Computed values

| formula | symmetry | system | functional | remark | result |
|---|---|---|---|---|---|
| LuBiO4 | No. 15 | - | HSEsol+SOC | - | computed electronic band gap 2.25 eV |
| IrBiTe | No. 198 | neutral V_Ir center, 48-atom cell, from the pure elements | SCAN | doubtful: it includes the strain energy of another functional's geometry | formation energy E_f 2.23 eV |
| TaRhNi2 | No. 123 | - | DFT-PBEsol | - | B_0 260 GPa |
| Rh2Au3Zn4 | No. 164 | (10-10) face, 11.1 Å film | DFT-PBEsol | - | near-Fermi-level density of states (DOS, window half-width ≈ 0.2 eV) 0.394 states/eV per atom |
| MnFeCoNi | No. 119 | (100) face, 3.5 Å film | DFT (r2SCAN) | doubtful: it includes the strain energy of another functional's geometry | surface energy σ 1.69 J/m2 |
| HfTaNb2S8 | No. 12 | isolated sheet, 2 layers | rVV10 | - | near-Fermi-level density of states (DOS, window half-width ≈ 0.2 eV) 0.395 states/eV per atom |
| Y3Si | Pnma | - | SevenNet-l3i5 (machine-learned potential) | - | average volume per atom 27.5 Å³ per atom |
| Ti2Pt | - | slab cut parallel to the (100) plane, about 8 Å thick | HISS | - | near-Fermi-level density of states (DOS, window half-width ≈ 0.2 eV) 0.642 states/eV per atom |
| La2FeCoGe4 | No. 6 | - | DFT (LDA) | - | computed electronic band gap 0.00 eV |
| Mo3GaSe3 | No. 176 | Pb_Ga center, 1 in 4 | PBEsol+DMFT | - | largest screened d-shell local moment in the paramagnetic phase 0.081 μ_B; maximum equal-time d-shell moment 1.710 μ_B |
| CrPd3Au | No. 15 | (001) face, 6.8 Å film | DFT-PBEsol | not the ground state | average nearest-neighbour interatomic distance 2.697 Å; extent of the slab's atomic coordinates along the surface normal 4.691 Å; shortest interatomic distance 2.661 Å |
| Zn3TeS2 | No. 36 | - | PET-OMAD-S (machine-learned potential) | - | G_Hill 30.10 GPa; Hill Young's modulus E_H 78.17 GPa; largest normal-mode wavenumber at the simulation cell's Brillouin-zone center 316.2 cm-1; ΔH_mix relative to ZnTe (P63mc) and ZnS (P63mc) 29.72 meV per atom; Poisson's ratio (Voigt–Reuss–Hill average) 0.298; polycrystalline P-wave velocity 4.611 km/s |
| Hg3STe2 | No. 36 | (100) face, 13.4 Å film | HSE03 | - | computed electronic band gap 1.00 eV |
| BaPd2Bi3 | No. 166 | neutral H_i center, 24-atom cell, from the pure elements | DFT (r2SCAN) | - | formation energy E_f 1.44 eV |
| BaCu2Al | No. 194 | (10-10) face, 3.7 Å film | hybrid DFT (HSE06) | doubtful: it includes the strain energy of another functional's geometry | surface energy σ 1.01 J/m2 |
| CsScCdBr6 | No. 149 | (11-20) face, 10.5 Å film | HISS | - | electron affinity 3.30 eV |
| Cu2FeAlO4 | No. 164 | - | PET-OMat-S (machine-learned potential) | - | B_0 144 GPa |
| indium germanate | No. 227 | As_O center (4-fold site), 1 in 28 | DFT-PBEsol | - | net spin magnetisation per cell 1 μ_B; maximum spin magnetic moment on a single atom 0.238 μ_B |
| NaO | Cmce | (110) surface, 8.6 Å film | PBEsol+D3 | - | electron affinity 0.70 eV |
| LaY2Ni2Au2 | No. 2 | - | DFT (r2SCAN) | - | enthalpy of formation -0.67 eV per atom |
| Mg2InSbN4 | No. 31 | As_Sb center, 1 in 4 | DFT (r2SCAN) | - | substitution energy E_sub -0.51 eV |
| PtAl4Ge | - | slab cut parallel to the (101) plane, about 14 Å thick (on the ordered crystal's own axes), with In for the outermost Al | DFT-PBEsol | - | average nearest-neighbour interatomic distance 2.562 Å; thickness between the outermost atoms 13.23 Å; substituent–host nearest-neighbor distance in the film 2.769 Å |
| HfIn2 | - | slab cut parallel to the (001) plane, about 13 Å thick, with Zn for the outermost In | hybrid DFT (HSE06) | - | computed electronic band gap 0.00 eV |
| TiPdGe | No. 216 | neutral Ti_Ge center, 24-atom cell, from the pure elements | DFT (LDA) | - | formation energy E_f 3.14 eV |
| PdPtIn2 | No. 123 | - | rVV10 | - | near-Fermi-level density of states (DOS, window half-width ≈ 0.4 eV) 0.401 states/eV per atom; ΔH_mix relative to PdIn (Pm-3m) and PtIn (Pm-3m) -6.539 meV per atom |
| Nb4SiBi2 | - | slab cut parallel to the (100) plane, about 10 Å thick (on the ordered crystal's own axes), with V for the outermost Nb | DFT (r2SCAN) | - | net spin moment 0.25 μ_B/atom |
| SrCuNiF6 | No. 5 | (100) face, 10.8 Å film | HISS | - | net spin moment 0.33 μ_B/atom |
| MnPtSe4 | No. 12 | vanadium at the Mn position, 1 in 6 | hybrid DFT (HSE06) | not the ground state; doubtful: the moment doesn't fit the electron count, so bands are partly filled on this k-mesh | computed gap between the highest occupied and lowest unoccupied levels 0.000 eV; net spin magnetisation per cell 16.75 μ_B; maximum spin magnetic moment on a single atom 3.790 μ_B |
| Ba2Bi2S5 | No. 12 | - | r2SCAN+SOC | - | conduction-band effective mass 0.40 m0 |
| Ce2YCd9 | No. 71 | - | DFT-PBEsol | - | calculated density 8.478 g/cc; average nearest-neighbour interatomic distance 3.054 Å; unit cell dimension a 5.030 Å; unit-cell parameter b 7.127 Å; c-axis lattice parameter 15.09 Å; average nearest-neighbor distance around Ce (CN = 8) 3.101 Å |
| RuNi3Cu2 | P3m1 | (11-20) surface, 3.8 Å film | DFT-PBEsol | - | near-Fermi-level density of states (DOS, window half-width ≈ 0.2 eV) 1.425 states/eV per atom; near-E_F spin polarization -48.66 %; maximum spin magnetic moment on a single atom 0.775 μ_B |
| InGa5AlSb7 | No. 8 | - | DFT (r2SCAN) | - | unit cell dimension a 31.28 Å; unit-cell parameter b 4.387 Å; c-axis lattice parameter 6.199 Å |